Q: What does ωB97M-V//ωB97X-D3(BJ) give for the gas-phase dissociation ZnH(SiMe3)⁻ → Zn(SiMe3) + H⁻ (remark: not checked against measurements; the ion is at best metastable)?
A: The dissociation energy at 0 K is 2.30 eV.

Task: estimate the r2SCAN result for an O atom (neighbours Zn at 1.91 Å (which has 4 O), Ga at 1.94 Å (4 O), Zn at 1.95 Å (4 O), Zn at 2.00 Å (3 O); 2.83 Å from the defect) at an O vacancy holding one H (charge +1; as H on metal; the missing O was bonded to 4 Zn; nearest metals Zn at 1.8 Å, Zn at 1.9 Å, Zn at 1.9 Å, Zn at 2.7 Å and Ga at 3.8 Å) in amorphous oxide of Ga and Zn in the atomic ratio 1:5 (remark: such values missed their lab check; a learned potential made the glass; the sign means little, as η is near 1).
Answer: quadrupole coupling C_Q of ¹⁷O -2.05 MHz and field-gradient asymmetry η 0.97

Q: What does r2SCAN + T-matrix and Boltzmann transport give for a vacancy on O's site in monoclinic HfO2 (P21/c) (fourfold O site, charge +2, no free-carrier scattering, 1e20 defects/cm³, averaged over directions) (remark: this method missed its lab check on dopants that give free carriers; the defect's scattering is probably a little low; the host's anharmonic force constants fit less well than usual; a lower structure may have been missed; this charge state may not be the stable one)?
A: The reduction of the lattice thermal conductivity at 300 K is 20 % and the added thermal resistivity at 300 K is 20 m K/kW.

Task: estimate the HSE06 result for HfOs (Pm-3m) (r2SCAN structure).
Answer: mean Fermi velocity 9.01 ×10⁵ m/s

Q: What does r2SCAN+rVV10 give for the etch step (*O)TiF3 + HF(g) → *OH + TiF4(g) (HF breaking the last Ti-O back bond; once the site has reacted with 2 HF; Ti in place of the reacting Si atom; the site also has a dative bond to *OH) on α-cristobalite SiO2(101) with 4.9 single silanols per nm² (1.63 nm² cell) (remark: this method missed its lab check on barriers; a better way to the gas may need less; a higher saddle may lie on the way)?
A: The overall barrier (largest rise from any state to a later one, desorption included) is 1.05 eV.

Q: What does HSE06 give for a chromium substitutional on gallium (Cr_{Ga}) in Ga1 In1 O4 Zn1 (P2/m, no. 10) (Ga and Zn ordered in rows, charge +1, spin 1, about Cs symmetry, nucleus: In with 6 O at 2.14 to 2.23 Å, 3.61 Å from the atom with the most spin, mean of 2 alike) (remark: the isotropic part lacks core polarization)?
A: The principal ¹¹⁵In hyperfine value (smallest in size) is 13.8 MHz, the principal ¹¹⁵In hyperfine value (middle in size) is 14.0 MHz and the principal ¹¹⁵In hyperfine value (largest in size) is 17.6 MHz.

Q: What does r2SCAN+rVV10 on rescaled r2SCAN geometries give for B bound to the Ti vacancy in C1 Ti1 (Fm3̄m, no. 225) (B coordinated to 4 C, host C in off-lattice positions) (remark: not checked against measurements; the lone vacancy reconstructs, with host C displaced off the lattice sites)?
A: The binding energy of interstitial B to the vacancy (positive if they attract, without zero-point energy) is 3.18 eV and the binding energy of interstitial B to the vacancy (positive if they attract, with zero-point energy from r2SCAN) is 3.19 eV.

Task: estimate the rev-vdW-DF2//r2SCAN+rVV10 result for the reaction AcOH → C2H4O2* (in which the surface's Si-Si bond parts; AcOH = acetic acid) on Si(100)-(2×1):H with one H per dimer atom (supercell area of 1.18 nm²) (remark: not checked against measurements).
Answer: reaction energy (from the separated reactants to the adsorbed products, with the surface annealed) -0.58 eV